Calculated properties

SiH₃SiH₂* → SiH₃* + SiH₂* on the Si-terminated ZrSi₂(021) surface (c < a < b) was studied in harmonic transition-state theory on RPBE//rev-vdW-DF2, where its decadic logarithm of the forward rate coefficient in s⁻¹ at 200 °C equals 7.6, its decadic logarithm of the forward rate coefficient in s⁻¹ at 300 °C equals 8.5, its decadic logarithm of the forward rate coefficient in s⁻¹ at 400 °C equals 9.2 and its lg(k_rev/s⁻¹) at 300 °C, site-normalised, unit coverages equals 2.6. Within harmonic transition-state theory on rev-vdW-DF2, the reaction CH3C(O)2CC(CH)O* → CH3C(O)O* + CHC(C)O* on Ru(10-15) (remark: this method missed its lab check on barriers) is found to have a decadic logarithm of the forward rate coefficient in s⁻¹ at 200 °C of 6.1, a decadic logarithm of the forward rate coefficient in s⁻¹ at 300 °C of 7.5, a decadic logarithm of the forward rate coefficient in s⁻¹ at 400 °C of 8.4 and a lg(k_rev/s⁻¹) at 300 °C, site-normalised, unit coverages of -3.3.